{"compound": "Ru2Rh9Pt", "space_group": "P4/mmm, No. 123", "method": "DFT (r2SCAN)", "K_0 [GPa]": 290}
{"compound": "BaSn2F6", "space_group": "C2/c", "method": "DFT (r2SCAN)", "K_0 [GPa]": 26}
{"compound": "ScIr4Al3", "space_group": "P4/mmm, No. 123", "method": "DFT (r2SCAN)", "K_0 [GPa]": 229}
{"compound": "Ta5Fe4Ru", "space_group": "P4/mmm, No. 123", "method": "DFT (r2SCAN)", "K_0 [GPa]": 221}